Calculated properties

r2SCAN run on non-crystalline Si30.4La7.1O44.3N18.1 (remark: a learned potential made the glass) finished: per-atom formation energy = -2.456 eV/atom
r2SCAN+rVV10 run on non-crystalline SiCN:H (47 at.% Si, 30 at.% C, 17 at.% N and 6 at.% H, ρ = 2.497 g/cm³) (remark: a learned potential made the glass) finished: pressure (p) = -9.5 GPa
r2SCAN+rVV10 run on amorphous Ti60Pb40 oxide (remark: a learned potential made the glass; this method failed its lab check; its conductivities tend to be low) finished: Allen-Feldman thermal conductivity at 100 K = 0.314 W/mK, Allen-Feldman thermal conductivity at 150 K = 0.439 W/mK, Allen-Feldman thermal conductivity at 200 K = 0.530 W/mK, Allen-Feldman thermal conductivity at 250 K = 0.596 W/mK, Allen-Feldman thermal conductivity at 400 K = 0.702 W/mK, Allen-Feldman thermal conductivity at 500 K = 0.736 W/mK
a learned potential run on non-crystalline Al26.6Si6.9Sc5O61.4 finished: density ρ = 2.905 g/cm^3, atom density = 82.446 atoms/nm³, average cation coordination number = 4.542
r2SCAN+rVV10 run on non-crystalline Al28.2Si6.4Ba3.2Sr2O60.2 (remark: a learned potential made the glass; this method failed its lab check; its conductivities tend to be low) finished: harmonic Allen-Feldman heat conductivity at 300 K = 1.02 W/mK, thermal diffusivity α at 300 K = 0.478 mm²/s
HSE06 run on non-crystalline La2O3, manganese substitutional on lanthanum (remark: this method missed its lab check; a learned potential made the glass) finished: site-to-site standard deviation of the vertical transition level (+2 → +1) relative to the valence band maximum = 0.63 eV, site-to-site standard deviation of the vertical transition level (+1 → 0) relative to the valence band maximum = 0.37 eV, site-to-site standard deviation of the vertical transition level (0 → -1) relative to the valence band maximum = 0.21 eV, site-to-site standard deviation of the vertical transition level (-1 → 0) relative to the valence band maximum = 0.28 eV
r2SCAN+rVV10 run on non-crystalline Hf21.4La18.3O40.4N19.9 (remark: a learned potential made the glass; this method failed its lab check; its conductivities tend to be low) finished: Allen-Feldman thermal conductivity at 600 K = 0.804 W/mK
r2SCAN+rVV10 run on non-crystalline germanium-arsenic-tellurium-selenium (28 at.% Ge, 28 at.% As, 23 at.% Te and 21 at.% Se) (remark: a learned potential made the glass; its conductivities tend to be high) finished: Cahill minimum lattice thermal conductivity at 300 K = 0.31 W/mK, high-T Cahill-Watson-Pohl minimum thermal conductivity = 0.31 W/mK, speed of sound (longitudinal) = 2.55 km/s, shear wave velocity = 1.39 km/s
r2SCAN with HSE06's shift run on non-crystalline Ti28.8Nb3.9O67.3 (remark: a learned potential made the glass) finished: computed Tauc optical gap = 4.008 eV, refractive index n at λ = 633 nm = 2.425
r2SCAN run on non-crystalline SiN1.333, electrons trapped by the film itself, mean over sites (remark: the same calculation in HSE06 failed its lab check in oxides; a learned potential made the glass) finished: (0/1−) CTL above the VBM = 2.34 eV, (1−/2−) CTL above the VBM = 2.45 eV, (0/2−) CTL above the VBM = 2.39 eV
r2SCAN run on hydrogenated amorphous silicon, with 10% H, hydrogen vacancy defect, mean over sites, Fermi level at the valence band's top, against H2 molecules (remark: the same calculation in HSE06 failed its lab check in oxides; a learned potential made the glass) finished: defect formation enthalpy in charge state +1 = -0.01 eV, defect formation enthalpy in charge state 0 = 0.26 eV, defect formation enthalpy in charge state -1 = 0.79 eV
r2SCAN with HSE06's shift run on amorphous Si21In11Te68 (remark: a learned potential made the glass; this method failed a lab check: Tauc gap, between like materials) finished: computed Tauc optical gap = 1.011 eV
r2SCAN with HSE06's shift run on non-crystalline germanium-arsenic-selenium (25 at.% Ge, 22 at.% As and 53 at.% Se) (remark: a learned potential made the glass; this method failed a lab check: Tauc gap, between like materials) finished: computed Tauc optical gap = 1.403 eV
r2SCAN+rVV10 run on amorphous Ta75Al25 oxide (remark: a learned potential made the glass) finished: harmonic lattice specific heat C_V at 500 K = 0.394 kJ/(kg K), harmonic lattice specific heat C_V at 600 K = 0.410 kJ/(kg K)
r2SCAN+rVV10 run on non-crystalline Si25Al10.9Ca4.4O37.6N22.1 (remark: a learned potential made the glass; this method failed its lab check; its conductivities tend to be low) finished: Allen-Feldman thermal conductivity at 100 K = 0.466 W/mK, Allen-Feldman thermal conductivity at 150 K = 0.707 W/mK, Allen-Feldman thermal conductivity at 200 K = 0.884 W/mK, Allen-Feldman thermal conductivity at 250 K = 1.01 W/mK, Allen-Feldman thermal conductivity at 400 K = 1.24 W/mK, Allen-Feldman thermal conductivity at 500 K = 1.32 W/mK
r2SCAN run on amorphous AlN, Ge on Al's site, mean over sites (remark: the same calculation in HSE06 failed its lab check in oxides; a learned potential made the glass) finished: (1+/0) CTL above the VBM = 1.67 eV, (0/1−) CTL above the VBM = 1.44 eV, (1+/1−) CTL above the VBM = 1.56 eV